Simulation summary

| Crystal | Case | Method | Remark | Result |
|---|---|---|---|---|
| an isolated pair of neutral Os and Au atoms | lowest electronic state found, relative to the separate atoms | scalar-relativistic CCSD(T) | not checked against measurements | E_int at R = 0.45 Å 7874.1 eV; E_int at R = 1 Å 325.7 eV; E_int at R = 1.1 Å 202.0 eV |
| reaction HF + Ti(OH)3(NHTi(OH)3) → Ti(OH)3(NH2) + TiF(OH)3 in aqueous solution | 1 M in pure H2O, no dissociation, no explicit solvent waters | ωB97M-V/SMD//B3LYP-D4 | checked against only a few measurements; the continuum hydrates HF too weakly | reaction free energy at 25 °C -124.3 kJ mol⁻¹; electronic reaction energy -107.8 kJ mol⁻¹ |
| gaseous Ru(C4H6)(CO) | name: (butadiene)(carbonyl)ruthenium | binary-encounter-Bethe (BEB) theory on Hartree-Fock orbitals with an ωB97M-V threshold | not checked against measurements; Hartree-Fock's electronic state may differ from DFT's | peak electron-impact TICS 18.2 Å²; energy of the electron-impact ionisation cross-section maximum 77 eV |
| amorphous HfF4 | reaction Hf* + 4 F* + SiCl4(g) → Hf vacancy + HfF3Cl(g) + SiFCl3(g) at a top Hf atom (originally bonded to 6 F), 1.39 nm² cell | r2SCAN+rVV10 | this method missed its lab check on which materials etch; one site of one small amorphous model | overall reaction energy per atom removed 2.63 eV |